Calculated properties

Within r2SCAN+rVV10, the etch step (*Si)(*SiH)2Si(CH3) + H2O(g) → (*Si)(*SiH)Si(CH3)(OH) + *SiH2 (H2O breaking the Si-Si chain bond) on H-terminated Si(110) (one H per surface Si atom) (lateral cell size: 1.25 nm²) (remark: not checked against measurements) is found to have an energy of adsorption before reaction (negative = favourable) of -0.18 eV and a ΔE_rxn from isolated reactants to product of 0.68 eV.
Within ωB97M-V//r2SCAN+rVV10 with a CCSD(T) cluster correction, the ligand transfer F* + HCOOH → HCOO* + HF, which hands HCOO to a top Si atom (originally bonded to 3 O and 1 F) on (101) surface of α-cristobalite SiO2 with 4.9 F/nm² (in-plane supercell area: 1.63 nm2) (remark: not checked against measurements) is found to have an adsorption energy of the reactant in the initial state, negative when bound of -0.42 eV, a ΔE_rxn (separated reactants → separated products) of 0.50 eV, a reaction energy from the separated reactants to the adsorbed products, before desorption of 0.09 eV and a desorption energy (E_des) of the gas-phase product of 0.41 eV.